Computed values

crystal  symmetry  method  remark  formation energy from the elements [eV/atom]  experimental value
LaAlTe2  No. 6  r2SCAN+SOC  -  -1.2  -
Na4PdPtH4  No. 65  optB88-vdW  -  -0.3  -
Li2MgSiSe4  No. 82  PBEsol  -  -1.0  -
LiZrIrSn  F-43m  RPA@r2SCAN  -  -0.8  -
germanium dioxide  No. 12  r2SCAN  -  -1.8  GeO2 (phase not stated): formation enthalpy = -580 kJ/mol (298 K)
KAlC2O6  No. 148  LDA  -  -2.2  -
TaNbN2  Pmma  PBEsol  -  -1.3  -
Na2In3Br2Cl3  No. 8  BLYP  -  -1.5  -
MoCo3Si4  No. 146  LDA  -  -0.5  -
ordered Cs0.75Rb0.25Te  No. 6  WC  doubtful: it includes the strain energy of another functional's geometry  -0.8  -
calcium disulfide  No. 15  MACE-MPA-0 (machine-learned potential)  -  -1.3  -
LaHfAs2  No. 166  r2SCAN+rVV10  -  -1.5  -
ordered In0.5Al0.5Sb  No. 123  HSE06  doubtful: it includes the strain energy of another functional's geometry  0.2  -
CGe4Si  No. 156  MACE-MPA-0 (machine-learned potential)  -  0.4  -
Mg2Hg2S2SeTe  Cm  PBEsol+D3(BJ)  -  -0.7  -
Cd3Zn2Se4Te  No. 8  vdW-DF  doubtful: it includes the strain energy of another functional's geometry  -0.6  -
YSc2InN4  No. 139  LDA  doubtful: it includes the strain energy of another functional's geometry  -1.8  -
Ta3In  P4/mmm  PET-MAD-S 1.6 (machine-learned potential)  -  0.0  -
ScPtAgIn  No. 216  MACE-MPA-0 (machine-learned potential)  -  -0.6  -
Na3HCl2  No. 164  PBEsol  -  -1.3  -
CaRu2Ga3  P6/mmm  optB88-vdW  -  -0.3  -
BeCdSi2As4  I-4  PET-OMAD-S (machine-learned potential)  -  -0.1  -
SrPtSn2Si  No. 107  r2SCAN  -  -0.6  -
Ga6NP4As  No. 146  r2SCAN+D3(BJ)+SOC  -  -0.4  -
TaTi3CN  No. 8  LDA  doubtful: it includes the strain energy of another functional's geometry  -1.1  -
TiAgZnIn  P4mm  r2SCAN  -  -0.1  -
IrRhP2S2  No. 4  r2SCAN  -  -0.9  -
In2SeBrCl3  No. 42  HSE06  -  -0.6  -
MnRhCoSi  No. 216  PBEsol  -  -0.5  -
TiTaGe2  No. 47  AM05  doubtful: it includes the strain energy of another functional's geometry  -0.3  -
YIrPO  No. 129  SevenNet-l3i5 (machine-learned potential)  -  -1.7  -
CsNO2  Imm2  r2SCAN+D3(BJ)  -  -1.0  CsNO2 (Pm-3m): formation enthalpy = -0.921 eV/atom (298 K)